Simulation summary

CoSr2Ge2O7 (P-421m, tetragonal)
functional: r2SCAN+U
rms displacement at 298 K (O, c): 0.094 Å
rms displacement at 298 K (O, perpendicular to c): 0.123 Å

CuZrSiP (P4/nmm, tetragonal)
functional: DFT (r2SCAN)
highest phonon frequency: 370 cm-1
mean phonon frequency: 232 cm-1
Debye temperature of the mean phonon frequency: 445 K
widest phonon gap: 0 cm-1
zero point energy: 43.1 meV/atom
isochoric specific heat at 298 K: 0.417 J/(g K)

Na3SbS4 (I-43m, cubic)
functional: DFT (r2SCAN)
largest Pockels coefficient: 4.04 pm/V
largest n3r: 36.8 pm/V
largest n3r over the permittivity along the field: 2.52 pm/V
refractive index: 2.089

ZnBi2O4 (C2/m, monoclinic)
functional: hybrid DFT (HSE06)
electronic permittivity: 5.02
refractive index: 2.24
birefringence: 0.279
reflectance below the gap: 0.146
electronic polarisability: 14.4 Å³ per formula unit